Simulation summary

| Crystal | Symmetry | Theory | Result |
|---|---|---|---|
| Mg2 Pt2 Sn1 | P3m1 | DFT-r2SCAN | magnetization M 0.00 μ_B/atom |
| Dy1 Ga2 Pd1 | Cmcm | DFT-r2SCAN | ΔEf -0.86 eV per atom |
| Ag2 Br6 Zr1 | P-31m | an optimally tuned hybrid (PBE-based) | tuned short-range Hartree–Fock exchange fraction 41.7 %; spatial spread of the Wannier orbital on which the hybrid functional is tuned 1.82 Å² |
| Ba1 Ir1 N1 | P42/mmc | r2SCAN+D3 | plasma frequency spread Δωp (max − min) 4.03 eV |